With r2SCAN meta-GGA, we obtain for the (010) surface of Ti3Sn7O20 (Cmmm) (ending in 5 O over Ti3Sn7O10) a surface energy per unit area of 1.10 J/m².
With r2SCAN+rVV10, we obtain for the orthorhombic germanium disulfide (011) surface (Fdd2) (top layer S, then GeS and Ge and, on the other side, top layer S, then 2 S) a mean specific surface energy of 0.29 J/m² and an average of the principal surface stresses (mean of both faces, tension positive) of -0.1 N/m.
Calculations on O replacing N in w-boron nitride with r2SCAN with HSE06 band edges yield a zero-phonon line energy E$_{ZPL}$ for capture of a hole by the defect with charge -1 of 5.07 eV, a Franck–Condon shift for hole capture at charge -1 of 2.79 eV, an average phonon energy ⟨ħω⟩ for hole trapping at a defect of charge -1 of 73 meV, a lower bound on the Huang–Rhys factor S for hole capture in charge state -1 of 38.1, a classical barrier height E$_b$ for nonradiative h⁺ capture at q = -1 of 0.47 eV and a luminescence peak if a centre of charge -1 captures a hole radiatively of 2.29 eV.
Calculations on Sn on In's site in CuZn3InS5 (P1) (site 1a at 1.0 0.6 0.2, in the growth that favours it most) with r2SCAN with HSE06 band edges yield a ΔE$_f$(q = +1) with the Fermi energy at the VBM of -0.53 eV, a ΔE$_f$(q = 0) with the Fermi energy at the VBM of 0.91 eV and a ΔE$_f$(q = -1) with the Fermi energy at the VBM of 2.43 eV.